DFT results

## hexagonal Ru (ruthenium) (P6₃/mmc, hexagonal), Mg substituting for Ru at the I1 intrinsic stacking fault on (0001)
RPBE on r2SCAN geometries results
remark: not checked against measurements; the reference site may not be converged
segregation energy at the site closest to the fault plane (negative = bound): -0.341 eV

## cubic SiC (silicon carbide) (F4̄3m, cubic), N substituting for Si at an intrinsic stacking fault (ISF) on (111), defect charge of +1
r2SCAN (VASP) results
remark: not checked against measurements; uncertain by about 0.01 eV from the potential step across the fault
dopant segregation energy at the site closest to the fault plane, taken from the side of the polar fault with the lower dopant energy, negative values meaning segregation is favored: 0.141 eV
dopant segregation energy at the most favorable site near the fault, taken from the side of the polar fault with the lower dopant energy, negative values meaning segregation is favored: 0.002 eV